DFT results

formula, space group, case, theory, result
Pb5SSe3Te, I4mm, -2.25% uniaxial strain along [001], DFT-r2SCAN, "energy relative to the unstrained cell 2.879 meV/atom; uniaxial stress, positive in tension -1.498 GPa"
barium hafnium selenide Ba2HfSe4, I4/mmm, +0.5% biaxial strain in the (001) plane, mBEEF, "energy relative to the unstrained cell 0.419 meV/atom; mean in-plane stress, positive in tension 0.524 GPa"
silver zinc vanadium oxide AgZnVO4, I-4, +1.6% biaxial strain in the (100) plane, DFT (LDA), "energy relative to the unstrained cell 1.589 meV/atom; mean in-plane stress, positive in tension 1.110 GPa"
K2CdBr2Cl2, C2/m, "-2.25% biaxial strain in the (001) plane, other dimensions held", DFT-r2SCAN, "energy relative to the unstrained cell 4.324 meV/atom; mean in-plane stress, positive in tension -1.056 GPa"